First-principles data

| Formula | Symmetry | Case | Theory | Result |
|---|---|---|---|---|
| In2AlP2Sb | Imm2 | -2% biaxial strain in the (001) plane | PBEsol | unit-cell edge length a 4.103 Å; lattice constant b 4.143 Å; length of lattice vector c 18.23 Å; theoretical density 4.720 g/cm^3; average nearest-neighbor distance 2.507 Å; shortest Al–X distance (X in the first shell) 2.413 Å |
| In2O | Pn-3m | - | RPBE+D3 | near-Fermi-level density of states (DOS, window half-width ≈ 0.2 eV) 0.552 states/eV per atom; single-crystal elastic constant C11 47.92 GPa; single-crystal elastic constant C12 30.92 GPa; single-crystal elastic constant C44 -20.58 GPa |
| hexagonal Co9Fe | P-6m2, #187 | - | EAM (force field) | volume per atom 11.2 Å³ per atom |
| tetragonal CuPr2S4 | I4/mmm, #139 | at 3 GPa | PBEsol | computed VBM–CBM gap 0.00 eV |